crystal	symmetry	method	result
AgCuIn2Te4	I-4, tetragonal	r2SCAN+SOC	split-off energy Δso 0.56 eV; energy separation of the spin-split valence bands 0.00 meV; linear-in-k valence-band spin-splitting parameter 0.07 eV Å; spin-splitting energy ΔE (CB) 0.00 meV; spin-splitting coefficient αCB 0.13 eV Å
Y3PtIn5	P-62m, hexagonal	r2SCAN meta-GGA	average interband ε₂ between 800 and 2500 nm 26
EuAuIn	Pnma	r2SCAN meta-GGA	magnitude of the Eu spin magnetic moment with spin-orbit coupling 6.79 Bohr magnetons
Sr4N2BrCl	R-3m, rhombohedral	r2SCAN meta-GGA	splitting of the top two valence bands 0.00 eV
Sc4Zr3TaN8	R-3m, rhombohedral	r2SCAN meta-GGA	V/N 11.5 Å³ per atom
HgInUBr6	P-31c	HSE06 hybrid DFT	calculated band gap Eg 1.34 eV
Pd21Sn2P6	Fm-3m, cubic	r2SCAN meta-GGA	formation enthalpy -0.51 eV per atom
CaRhF6	C2/m, monoclinic	r2SCAN meta-GGA	mean combined spin moment of each Rh atom and the polarization it induces 1 Bohr magnetons